Calculated properties

formula & symmetry & case & method & result \\
\hline
SrPtGeO6 & P-31c & - & hybrid DFT (HSE06) & computed VBM–CBM gap 0.45 eV \\
ordered Hf0.75Zr0.25Ru & Pmmm & - & DFT (r2SCAN) & bulk elastic modulus 204 GPa \\
juangodoyite Na2Cu(CO3)2 & - & - & r²SCAN shifted to the HSE06 gap & n(589 nm, E ⊥ ab) 1.55; na(589 nm) 1.62; refractive index nb at 589 nm 1.72 \\
Ca2ZrF8 & I-42m & - & DFT (r2SCAN) & elastic stiffness constant C11 114 GPa; elastic stiffness constant C12 78.5 GPa; elastic stiffness constant C13 69.3 GPa; elastic stiffness constant C33 169 GPa; elastic stiffness constant C44 26.2 GPa; elastic stiffness constant C66 52.7 GPa \\
Cu4NiSe4 & I-42m & - & hybrid DFT (HSE06) & computed VBM–CBM gap 0.00 eV \\
Mg3Ga2Cl8 & C2/m & - & r²SCAN+rVV10 & energy above the hull (EAH) 84 meV/atom; cohesive energy of the solid 3.44 eV/atom; ρ 2.50 g/cm^3 \\
LaCu4P2 & R-3m & - & DFT (r2SCAN) & number of 5d electrons per lanthanum atom in filled states 2.4; occupied La 5d band centre relative to EF -3.08 eV; number of 4f electrons per lanthanum atom in filled states 0.2; occupied La 4f band centre relative to EF -2.26 eV; number of 3d electrons per copper atom in filled states 9.7; occupied Cu 3d band centre relative to EF -3.54 eV \\
K2MnI2Cl2 & C2/m & - & r²SCAN+U+rVV10 & net magnetization 0.00 Bohr magnetons per atom \\
VNiPt6 & P4/mmm & - & DFT (r2SCAN) & relative change in magnetic moment per unit volumetric strain, (dM/M)/(dV/V) 2.05; bulk modulus of elasticity 249 GPa \\
CoMnSeO6 & C2/c & - & r²SCAN+U & elastic stiffness constant C44 44.2 GPa; elastic stiffness constant C55 77.3 GPa; elastic stiffness constant C66 118 GPa; elastic stiffness constant C15 27.7 GPa; elastic stiffness constant C25 -0.7 GPa; elastic stiffness constant C35 35.9 GPa \\
ScIr2Si2 & P4/nmm & 193Ir Mössbauer parameters & DFT (r2SCAN) & average isomer shift relative to Ir metal 0.82 mm/s \\
Rb3Rh2H9 & P63/mmc & - & DFT (r2SCAN) & principal component of the electric field gradient at the rhodium site -6.14 ×10²¹ V/m²; electric field gradient asymmetry η at the rhodium nucleus 0.00 \\
K3LiPa2S6 & C2/m & - & hybrid DFT (HSE06) & computed minimum direct energy gap 2.21 eV \\
ZrMoSi & Pmmn & - & DFT (r2SCAN) & interband imaginary permittivity ε″ at 3 eV 20; interband imaginary permittivity ε″ at 5 eV 8.6 \\
C8H5Cl2NO2S4 & P-1 & - & r²SCAN+rVV10 & principal component of the electric field gradient at the nitrogen site -13.2 ×10²¹ V/m²; electric field gradient asymmetry η at the nitrogen nucleus 0.09; magnitude of the N quadrupole coupling constant 6.54 MHz; max. NQR freq. (N) 5.04 MHz \\
PdGaSb & F-43m & - & DFT (r2SCAN) & minimum palladium–gallium bond distance d_min 2.71 Å; minimum palladium–antimony bond distance d_min 2.71 Å \\
RhGeO4 & Cmmm & - & DFT (r2SCAN) & average partial charge on rhodium by Bader partitioning 1.71 e; average partial charge on germanium by Bader partitioning 2.55 e; average partial charge on oxygen by Bader partitioning -1.07 e \\
La2Ni4AuSb3 & P-4m2 & - & DFT (r2SCAN) & formation enthalpy -0.70 eV/atom \\
Cr2GeS4 & Fd-3m & - & DFT (r2SCAN) & Fermi-level density of states 0.36 per eV per atom \\
Cs3YF6 & I4/mmm & - & r²SCAN + SOC & valence-band spin splitting Δv 0.00 meV; VB spin-splitting coefficient α 0.00 eV Å; spin splitting of the conduction band 0.00 meV; conduction band spin splitting parameter αc 0.00 eV Å \\
K2Cu(C2O4)2·4H2O & P21/c & - & r²SCAN+rVV10 & elastic stiffness constant C46 0.4 GPa \\
TaVRhPt & Pmmm & - & DFT (r2SCAN) & Fermi-level DOS including spin-orbit effects 0.55 per eV per atom; E_coh (SOC) 6.25 eV/atom \\
Rh2PdSb & I4/mmm & - & DFT (r2SCAN) & Fermi-level DOS including spin-orbit effects 0.89 per eV per atom \\
BaIrCu2 & R-3m & - & DFT (r2SCAN) & Fermi-level density of states 0.48 per eV per atom \\